Computed values

harmonic transition-state theory on rev-vdW-DF2 gives the reaction N2H4* → NH2NH* + H* on Mo(110) precovered with 1.7 (CH3)3CN per nm² (1.75 nm² cell) (remark: this method missed its lab check on clean surfaces' barriers; any barrier to entering the layer is left out) a log10 of the reaction probability per collision from the gas (300 °C, if the layer doesn't block it) of 0.0.
harmonic transition-state theory on RPBE//rev-vdW-DF2 predicts that the reaction RhCl(CO)2* → RhCl(CO)* + CO* on Rh(111) precovered with 7.9 CO per nm² (1.01 nm² cell) (remark: any barrier to entering the layer is left out; may be too fast, as any rise to the separated fragments isn't counted) has a log10 of the reaction probability per collision from the gas (300 °C, if the layer doesn't block it) of -10.6.
harmonic transition-state theory on RPBE//rev-vdW-DF2 predicts that the splitting of surface-bound NH3 into surface-bound NH2 and H on the ruthenium (0001) surface already carrying 1.3 cyclopentadienyl ligands per square nanometer (A = 1.59 nm²) (remark: any barrier to entering the layer is left out) has a log10 of the reaction probability per collision from the gas (300 °C, if the layer doesn't block it) of -8.8.
harmonic transition-state theory on rev-vdW-DF2 gives the reaction AlH3(N(CH3)3)* → AlH2(N(CH3)3)* + H* on Al-terminated θ-CuAl2(001) precovered with 2.2 acac per nm² (1.83 nm² cell, acac: acetylacetonate) (remark: this method missed its lab check on clean surfaces' barriers; the layer has a lower arrangement that the search missed; the barrier may be too high, as the path starts above the reactants' lowest state; the layer rearranges into a higher form than its reference, and a lower one may exist; may be too fast, as any rise to the separated fragments isn't counted) a log10 of the reaction probability per collision from the gas (300 °C, if the layer doesn't block it) of -4.4.